{"compound": "CuSnBi", "space_group": "P-43m, no. 215", "method": "TM", "atomic volume [A^3/atom]": 23.4}
{"compound": "Ca2NF", "space_group": "Fd-3m, no. 227", "method": "DFT (r2SCAN)", "atomic volume [A^3/atom]": 15.4}
{"compound": "Cu4Zn2SnGeSe8", "space_group": "C2, no. 5", "method": "DFT-PBEsol", "atomic volume [A^3/atom]": 22.1}
{"compound": "TiVGe2", "space_group": "Pmm2, no. 25", "method": "DFT (LDA)", "atomic volume [A^3/atom]": 14.4}